With GGA-PBEsol, we obtain for yttrium antimonide (YSb) (P4/mmm, no. 123) an electronic density of states near the Fermi level (within about 0.2 eV) of 0.940 states/eV per atom and a ⟨v_F⟩ of 3.512 10⁵ m/s.

With DFT-LDA, we obtain for FeV (Imma, no. 74) an electronic density of states near the Fermi level (within about 0.2 eV) of 1.157 states/eV per atom, a ⟨v_F⟩ of 2.237 10⁵ m/s and a maximum local spin moment of 0.001 μB. Experiment gives FeV (Pm-3m) an ordered moment of 0.91 μB (for Fe, ordered alloy, average Fe moment).

With GGA-PBEsol, we obtain for VRh6In (P4/mmm) an electronic density of states near the Fermi level (within about 0.2 eV) of 1.005 states/eV per atom, a Hill shear modulus of 115.5 GPa, a polycrystalline Young's modulus (Hill) of 299.9 GPa, an elastic stiffness c11 of 359.2 GPa, an elastic stiffness c12 of 201.3 GPa and an elastic stiffness c13 of 191.4 GPa.

Calculations on Fe4IrTi (F-43m, no. 216) (↑↑↓↓ spin order) with DFT-LDA yield an electronic density of states near the Fermi level (within about 0.2 eV) of 1.580 states/eV per atom, a maximum local spin moment of 1.251 μB and an energy difference E − E(ferromagnetic start) of 79.44 meV per Fe atom.

With r²SCAN+rVV10+SOC, we obtain for copper(I) telluride (Cu2Te) (Cmcm, no. 63) an electronic density of states near the Fermi level (within about 0.2 eV) of 0.411 states/eV per atom and a ΔE relative to C2/m of 77.74 meV per atom.

Calculations on La2Ir3CuGa4 (P-4m2) (+2% biaxial strain in the (110) plane, other dimensions held) with optB88-vdW yield an electronic density of states near the Fermi level (within about 0.2 eV) of 0.729 states/eV per atom.

With GGA-PBEsol, we obtain for Co2NiRu3 (Amm2, no. 38) (biaxially strained by +4.5% in the (100) plane, cell otherwise fixed) an electronic density of states near the Fermi level (within about 0.2 eV) of 1.341 states/eV per atom, a degree of spin polarisation around E_F of -8.31 %, a maximum local spin moment of 1.431 μB, an energy relative to the unstrained structure of 84.97 meV per atom and an average of the two in-plane principal stresses (tension taken as positive) of 22.69 GPa.

Calculations on Fe3Ni (P2/m) with LDA (VWN) yield an electronic density of states near the Fermi level (within about 0.2 eV) of 1.198 states/eV per atom, a ⟨v_F⟩ of 2.488 10⁵ m/s, a degree of spin polarisation around E_F of -25.23 % and a maximum local spin moment of 2.372 μB.

With GGA-PBEsol, we obtain for Hf3Y4 (I4/mmm, no. 139) ((001) biaxial strain, ε = +3%) (remark: doubtful: the average over energy may be far from the value at the Fermi level itself, and can even change the other way) an electronic density of states near the Fermi level (within about 0.2 eV) of 1.590 states/eV per atom.

Calculations on AuGeRh2 (Fm-3m, no. 225) with rSCAN yield an electronic density of states near the Fermi level (within about 0.2 eV) of 0.539 states/eV per atom and a ⟨v_F⟩ of 4.021 10⁵ m/s.

Calculations on tungsten digermanide (WGe2) (I4/mmm, no. 139) with MS0 yield an electronic density of states near the Fermi level (within about 0.2 eV) of 0.250 states/eV per atom and a ⟨v_F⟩ of 4.632 10⁵ m/s.

With DFT-LDA, we obtain for Ge2MoSi2Ti (F222, no. 22) an electronic density of states near the Fermi level (within about 0.2 eV) of 0.415 states/eV per atom.

Calculations on FeGa4Ge2Sc2 (I4/mmm, no. 139) with GGA-PBEsol yield an electronic density of states near the Fermi level (within about 0.2 eV) of 0.398 states/eV per atom, a Hill shear modulus of 47.20 GPa, a polycrystalline Young's modulus (Hill) of 122.2 GPa, an elastic stiffness c11 of 167.6 GPa, an elastic stiffness c12 of 47.54 GPa and an elastic stiffness c13 of 70.81 GPa.

With HSE, we obtain for InNi4 (Imma, no. 74) an electronic density of states near the Fermi level (within about 0.2 eV) of 0.357 states/eV per atom, a degree of spin polarisation around E_F of -28.50 % and a maximum local spin moment of 0.920 μB.

With r²SCAN, we obtain for merenskyite (palladium ditelluride) ((10-10) biaxial strain, ε = -3%) an electronic density of states near the Fermi level (within about 0.2 eV) of 0.457 states/eV per atom, a ⟨v_F⟩ of 6.861 10⁵ m/s and an average of the two in-plane principal stresses (tension taken as positive) of -2.768 GPa.

Calculations on AsSnTe3 (P2_1/m, no. 11) with r²SCAN yield an electronic density of states near the Fermi level (within about 0.2 eV) of 0.419 states/eV per atom.

With GGA-PBEsol, we obtain for Au3Ga (Immm, no. 71) an electronic density of states near the Fermi level (within about 0.2 eV) of 0.232 states/eV per atom and a ⟨v_F⟩ of 8.616 10⁵ m/s.

With MS2, we obtain for CoV (P4/nmm, no. 129) an electronic density of states near the Fermi level (within about 0.2 eV) of 0.899 states/eV per atom, a ⟨v_F⟩ of 2.615 10⁵ m/s, a degree of spin polarisation around E_F of -13.79 % and a maximum local spin moment of 1.424 μB.

With r²SCAN+rVV10, we obtain for L12 Fe3Pt (remark: doubtful: the cells may differ in a second way, such as a distortion that only some of them made, so their differences needn't come from the stated change) an electronic density of states near the Fermi level (within about 0.2 eV) of 0.957 states/eV per atom.

Calculations on BGa3N2P2 (P3m1, no. 156) (at the lattice parameters of Al3BN2P2) with HSE yield an electronic density of states near the Fermi level (within about 0.2 eV) of 0.028 states/eV per atom.

Calculations on MgNdNi2P2 (P-3m1) with HSE yield an electronic density of states near the Fermi level (within about 0.2 eV) of 0.316 states/eV per atom, a degree of spin polarisation around E_F of -2.85 % and a maximum local spin moment of 3.019 μB.

With HSE, we obtain for CrTi2Zn (P4/mmm, no. 123) an electronic density of states near the Fermi level (within about 0.2 eV) of 0.566 states/eV per atom and a ⟨v_F⟩ of 3.449 10⁵ m/s.

With r²SCAN, we obtain for HfV3Mg2C2 (P3m1) (on the lattice of HfV3Pb2C2) an electronic density of states near the Fermi level (within about 0.2 eV) of 0.601 states/eV per atom.

Calculations on CoNi8 (I4/mmm, no. 139) with OFR2 yield an electronic density of states near the Fermi level (within about 0.2 eV) of 1.257 states/eV per atom, a degree of spin polarisation around E_F of -74.43 % and a maximum local spin moment of 1.812 μB.